## C1 Hf2 Tl1 (No. 194)
r²SCAN results
band centre from the Fermi level (filled shells, C 2p): -3.71 eV

## Np1 Rb1 S3 (No. 221)
r²SCAN+rVV10 results
band centre from the Fermi level (filled shells, S 3p): -2.29 eV